- wurtzite GaN in P63mc, P on N's site next to interstitial H, charge 0, spin 1/2, about Cs symmetry, nucleus: Ga with 3 N at 1.93 to 1.94 Å and 1 P at 2.27 Å, 3.95 Å from the atom with the most spin: DD-PBE0 on HSE06 geometries (remark: this charge is never the stable one; the isotropic part lacks core polarization) isotropic ⁶⁹Ga hyperfine coupling a 668 MHz, axial ⁶⁹Ga hyperfine coupling b (A∥ = a + 2b) 47.3 MHz